Computed values

Calculations on polar orthorhombic (Pca21) HfO2 with Al on 6.25% of the cation sites and compensating vacancies on 1.56% of the O sites ((001) film, in-plane biaxial strain +1%, a single quasi-random Hf30Al2O63 configuration, best (lowest) unconstrained path found for reversing P in 32 f.u.) with r2SCAN+rVV10 yield a volume per cation site (at the transition state) of 33.47 Å³ and a calculated band gap (at the transition state) of 4.2 eV.
With r2SCAN+rVV10, we obtain for antipolar Pbca-ZrO2 with 12.5% of the host cations replaced by scandium and 3.12% of the oxygen sites left vacant to compensate (no applied stress, one SQS realization with cell contents Zr28Sc4O62) a volume per cation site of 33.62 Å³.
Calculations on t-HfO2:In (P42/nmc) with 6.25% In on the cation sublattice and 1.56% charge-compensating V_O on the O sublattice (Hf30In2O63 SQS supercell, one configuration, matched to the polar phase's (001) plane at -2% biaxial strain, own lowest-energy orientation) with r2SCAN+rVV10 (remark: the tetragonal cell is distorted, and is tetragonal only on average) yield a volume per cation site of 32.41 Å³ and a mean in-plane stress (positive if tensile) of -8.7 GPa.
With r2SCAN+rVV10, we obtain for sphalerite-type ZnO with Sr occupying 16.7% of the cation sublattice (no applied stress, one SQS realization with cell contents Zn40Sr8O48) a volume per cation site of 25.54 Å³.
Calculations on polar orthorhombic (Pca21) ZrO2 with Bi on 18.8% of the cation sites and compensating vacancies on 4.69% of the O sites (stress-free, one quasi-random Zr26Bi6O61 cell) with r2SCAN+rVV10 (remark: a more distorted form of the stress-free polar phase is lower) yield a volume per cation site of 35.53 Å³ and a mean polar displacement of the anions from their fluorite sites of 0.247 Å.
Calculations on wurtzite GaN with 12.5% Zn and 12.5% Hf on the cation sublattice (stress-free, single Ga36Zn6Hf6N48 special quasirandom structure, collective polarization reversal through the hexagonal-BN-like intermediate) with r2SCAN+rVV10 yield a volume per cation site (at the transition state) of 23.06 Å³, a c/a ratio (at the transition state) of 1.397 and a calculated band gap (at the transition state) of 1.3 eV.
With r2SCAN+rVV10, we obtain for rock salt AlN with Sc on 33.3% of the cation sites (stress-free, one quasi-random Al32Sc16N48 cell) a volume per cation site of 18.68 Å³.
With r2SCAN+rVV10, we obtain for polar orthorhombic (Pca21) ZrO2 with N on 6.25% of the anion sites and compensating vacancies on 3.12% of the O sites (no external stress, supercell composition Zr32O58N4) (remark: the polar phase is strongly distorted; a more distorted form of the stress-free polar phase is lower) a volume per cation site of 33.92 Å³ and a mean polar displacement of the anions from their fluorite sites of 0.220 Å.
With r2SCAN+rVV10, we obtain for wurtzite GaN with Ca on 33.3% of the cation sites and Ta on 16.7% of the cation sites (stress-free, one quasi-random Ga24Ca16Ta8N48 cell) a volume per cation site of 27.59 Å³, a c/a ratio of 1.533 and a mean internal parameter u of 0.3900.
With r2SCAN+rVV10, we obtain for antipolar orthorhombic (Pbca) ZrO2 with Si on 12.5% of the cation sites, with the dopants clustered on neighbouring sites (no external stress, supercell composition Zr28Si4O64) a volume per cation site of 32.88 Å³.
With r2SCAN+rVV10, we obtain for wurtzite Al0.67Sc0.33N with 8.33% La on the cation sublattice (film orientation (0001), +3% biaxial strain, Al28Sc16La4N48 simulation cell, one quasi-random structure) a volume per cation site of 24.98 Å³, a c/a ratio of 1.431, a mean internal parameter u of 0.4145 and a mean in-plane stress (positive if tensile) of 6.5 GPa.
Calculations on cerium-doped ZrO2 in the polar Pca2_1 phase, Ce on 6.25% of cation sites ((111) film, in-plane biaxial strain +3%, a single quasi-random Zr30Ce2O64 configuration, best (lowest) unconstrained path found for reversing P in 32 f.u.) with r2SCAN+rVV10 yield a volume per cation site (at the transition state) of 35.29 Å³ and a calculated band gap (at the transition state) of 2.5 eV.
Calculations on GaN in the NaCl (B1) structure containing 4.17% magnesium and 2.08% niobium on the metal sites (no applied stress, one SQS realization with cell contents Ga45Mg2NbN48) with r2SCAN+rVV10 yield a volume per cation site of 18.81 Å³.
With r2SCAN+rVV10, we obtain for Be/O co-substituted zinc-blende Al0.67Sc0.33N with cation-site Be and anion-site O fractions of 8.33% and 8.33% respectively (no applied stress, one SQS realization with cell contents Al28Sc16Be4N44O4) a volume per cation site of 22.89 Å³.
With r2SCAN+rVV10, we obtain for Mg-Ti codoped zincblende GaN with 12.5% and 12.5% of the cations replaced, respectively (no applied stress, one SQS realization with cell contents Ga36Mg6Ti6N48) a volume per cation site of 23.18 Å³.
With r2SCAN+rVV10, we obtain for the polar o-phase of Hf0.5Zr0.5O2 (Pca2₁) (film orientation (001), -1% biaxial strain, Hf16Zr16O64 simulation cell, one quasi-random structure) a volume per cation site of 33.04 Å³, a mean polar displacement of the anions from their fluorite sites of 0.295 Å and a mean in-plane stress (positive if tensile) of -5.0 GPa.
Calculations on monoclinic (P21/c) ZrO2 with La on 12.5% of the cation sites and compensating vacancies on 3.12% of the O sites (clamped to the polar phase's (111) plane at +2% biaxial strain, in its own lowest orientation, one quasi-random Zr28La4O62 cell) with r2SCAN+rVV10 yield a volume per cation site of 35.47 Å³ and a mean in-plane stress (positive if tensile) of -1.5 GPa.
With r2SCAN+rVV10, we obtain for zirconium-doped HfO2 in the polar Pca2_1 phase, Zr on 50% of cation sites (no applied stress, one SQS realization with cell contents Hf16Zr16O64) a volume per cation site of 33.49 Å³ and a mean polar displacement of the anions from their fluorite sites of 0.288 Å.
With r2SCAN+rVV10, we obtain for AlN in the flat-layer P6_3/mmc-type hexagonal structure (planarity imposed), 41.7% of cation sites occupied by Cr (no applied stress, one SQS realization with cell contents Al28Cr20N48) (remark: an electronic state is unsure) a volume per cation site of 20.20 Å³, a c/a ratio of 1.227 and a net spin moment of the cell (from a start with parallel spins) of 60 μB.
Calculations on the nonpolar orthorhombic Pbcn polymorph of HfO2 at an In cation fraction of 18.8% and a compensating O-vacancy site fraction of 4.69% (no applied stress, one SQS realization with cell contents Hf26In6O61) with r2SCAN+rVV10 yield a volume per cation site of 36.44 Å³.
Calculations on t-HfO2:Ca (P42/nmc) with 3.12% Ca on the cation sublattice and 1.56% charge-compensating V_O on the O sublattice (Hf31CaO63 SQS supercell, one configuration, matched to the polar phase's (111) plane at -2% biaxial strain, own lowest-energy orientation) with r2SCAN+rVV10 (remark: the tetragonal cell is distorted, and is tetragonal only on average) yield a volume per cation site of 33.84 Å³ and a mean in-plane stress (positive if tensile) of 1.5 GPa.
With r2SCAN+rVV10, we obtain for polar Pca2₁ ZrO2 with cation-site fractions of 6.25% Y and 6.25% Ta (σ = 0, Zr28Y2Ta2O64 SQS (one configuration), lowest path found for P reversal of 32 f.u., no constraint on the path) a volume per cation site (at the transition state) of 34.10 Å³ and a calculated band gap (at the transition state) of 4.3 eV.
With r2SCAN+rVV10, we obtain for GaN in the flat-layer P6_3/mmc-type hexagonal structure (planarity imposed), 8.33% of cation sites occupied by Sc (in-plane cell vectors of the wurtzite phase's (0001) plane scaled by -2% biaxial strain, one special quasi-random Ga44Sc4N48 cell) a volume per cation site of 23.18 Å³, a c/a ratio of 1.727 and a mean in-plane stress (positive if tensile) of -24.1 GPa.
Calculations on wurtzite AlN with 12.5% Mg and 12.5% Hf on the cation sublattice (σ = 0, Al36Mg6Hf6N48 SQS (one configuration), lowest path found for P reversal of 48 f.u., no constraint on the path) with r2SCAN+rVV10 yield a volume per cation site (at the transition state) of 22.61 Å³, a c/a ratio (at the transition state) of 1.566 and a calculated band gap (at the transition state) of 2.9 eV.